Computed values

zinc-blende ZnS (F-43m), molybdenum incorporated on the zinc sublattice (Mo(Zn))
functional: r²SCAN
remark: this charge state isn't settled
distance from the Mo atom to its nearest neighbour, S (charge +1): 2.37 Å
displacement of the Mo atom from the lattice site (charge +1): 0.12 Å
distance from the Mo atom to its nearest neighbour, S (charge 0): 2.41 Å
displacement of the Mo atom from the lattice site (charge 0): 0.01 Å